Computed values

N$_7$Nb$_2$Ta$_2$Ti$_3$ (Cm), neutral $\mathrm{V_{Ta}}$ (site 1 of 2), 42-atom cell, from the pure elements by mBEEF (remark: doubtful: it includes the strain energy of another functional's geometry) → formation energy 2.23 eV
AlMn$_5$Nb$_4$ (P4/mmm), neutral $\mathrm{V_{Nb}}$ (14-fold site), 40-atom cell, from the pure elements by DFT-PBEsol → formation energy 3.91 eV
fcc Ir (Fm-3m), neutral Ir interstitial, 27-atom cell, from the pure elements by MEAM (force field) → formation energy 18.35 eV
Ca$_2$IrRh$_3$ (R$\bar{3}$m), neutral $\mathrm{Rh_{Ir}}$, 24-atom cell, from the pure elements by revTPSS (remark: doubtful: it includes the strain energy of another functional's geometry) → formation energy 0.08 eV